Simulation summary

[SOGGA] Fe9Se7S (space group No. 216) (remark: doubtful: it includes the strain energy of another functional's geometry): mixing energy relative to Fe9Se8 and Fe9S8 in the Fm-3m structure = 10.97 meV atom⁻¹